1. rhombohedral Al₂PAs (No. 160), +2.4% biaxial strain in the (0001) plane, other dimensions held: DFT-PBEsol energy relative to the unstrained cell 14.21 meV/atom, mean in-plane stress, positive in tension 4.224 GPa
2. orthorhombic tridymite (SiO2) (C2221), +1.12% shear strain between [001] and [010]: non-SCC DFTB (tight binding) energy relative to the unstrained cell 0.178 meV/atom, shear stress 0.363 GPa
3. orthorhombic TiSiO₄ (titanium orthosilicate) (No. 65), -2.25% uniaxial strain along [100], other dimensions held: DFT-PBE energy relative to the unstrained cell 8.120 meV/atom, uniaxial stress, positive in tension -12.14 GPa
4. Sn₃PbO₄, 2D form, +1.6% uniaxial strain in its plane, at right angles to a shortest lattice vector: PET-MAD-S 1.6 (machine-learned potential) energy relative to the unstrained cell 2.243 meV/atom, uniaxial stress, positive in tension 1.240 N/m
5. Ruddlesden-Popper strontium orthotitanate (No. 139), +0.75% biaxial strain in the (100) plane: rigid-ion Morse (force field) energy relative to the unstrained cell 0.989 meV/atom, mean in-plane stress, positive in tension 1.506 GPa
6. orthorhombic CoNiCu₂ (No. 25), -1% uniaxial strain along [100]: MACE-MPA-0 (machine-learned potential) energy relative to the unstrained cell 0.695 meV/atom, uniaxial stress, positive in tension -1.993 GPa
7. rhombohedral Mg₃ZnO₄ (No. 160), +1% biaxial strain in the (0001) plane: MACE-MPA-0 (machine-learned potential) energy relative to the unstrained cell 2.128 meV/atom, mean in-plane stress, positive in tension 3.397 GPa
8. Sb₂S₃ (antimony trisulfide), 2D form, +4.8% uniaxial strain along a shortest lattice vector, other dimensions held: DFT (LDA) energy relative to the unstrained cell 14.74 meV/atom, uniaxial stress, positive in tension 3.734 N/m